| Crystal | Symmetry | Case | Theory | Remark | Result |
|---|---|---|---|---|---|
| zinc-blende BP | - | zinc-for-boron substitution | HSE06 | this charge state isn't settled | distance from the Zn atom to its nearest neighbour, P (charge +1) 2.15 Å; displacement of the Zn atom from the lattice site (charge +1) 0.06 Å |
| zinc blende gallium monophosphide | - | point defect Zn_Ga | r²SCAN | - | distance from the Zn atom to its nearest neighbour, P (charge -1) 2.34 Å; displacement of the Zn atom from the lattice site (charge -1) 0.01 Å |
| zinc-blende InP | F-43m | interstitial Zn | r2SCAN+rVV10 | this charge state isn't settled | distance from the Zn atom to its nearest neighbour, P (charge +1) 2.49 Å |